At the HSE06-D3//r2SCAN+rVV10 level, SO₂ adsorbed on α-cristobalite SiO₂(101) with a mixed termination of 2.4 trimethylsiloxy and 2.4 OH nm⁻² (coverage 0.61 per nm², reacted: CH3SO2 (with CH3 from the surface, on Si)) (remark: not checked against measurements; one of several forms of this termination; other products may be lower) shows an adsorption energy with surface reaction, referenced to the gas-phase molecule (exothermic negative) of -1.36 eV.
According to LAK on r2SCAN geometries, an In atom (neighbours O at 2.12, 2.12 and 2.13 Å; nearest metal In at 3.25 Å; 2.36 Å from the defect) with the most spin in its sphere at an O vacancy (charge +1; the missing O was bonded to 3 In and 1 Ga; nearest metals In at 2.3 Å, Ga at 2.3 Å, In at 2.4 Å, In at 2.5 Å and In at 3.6 Å) in a-InGaZnO₄ at a low density of 4.75 g/cm³ (remark: a learned potential made the glass; this form is never the stable one in HSE06) has a s-channel spin population in the atom's projector augmented-wave sphere of 0.081 electrons, an α minus β p-electron population in the atom's PAW sphere of 0.072 electrons and a local d spin magnetization in the PAW sphere of 0.006 electrons.
At the r2SCAN+rVV10 level, the reaction RuCp2 → C10H9Ru* + H* (by C-H scission, on the surface's metal atoms; RuCp2 = bis(cyclopentadienyl)ruthenium) on (2×2)-O/Ru(0001) with 1/4 ML of O at hcp sites (in-plane cell area 1.01 nm²) (remark: this method missed its lab check on barriers) shows an E_TS − E_IS, with the adsorbed state as initial state (IS) of 0.34 eV and a transition-state energy relative to the separated reactants of -0.76 eV.
According to r2SCAN ΔSCF on r2SCAN+rVV10 geometries, an N atom (bonded to 3 C; one of 2 alike) of intact adsorbed 1,3-dimethylimidazol-2-ylidene on amorphous HfO2 with 6.7 OH per nm² (coverage 0.84 per nm²) (remark: not checked against measurements; one small patch, and a learned potential made the glass) has a core-level N 1s binding-energy shift (relative to N bonded to 3 C in gaseous IMe) of -0.13 eV, an initial-state part of the N 1s shift (relative to N bonded to 3 C in gaseous IMe) of 1.01 eV and a final-state (screening) part of the N 1s shift (relative to N bonded to 3 C in gaseous IMe) of -1.14 eV.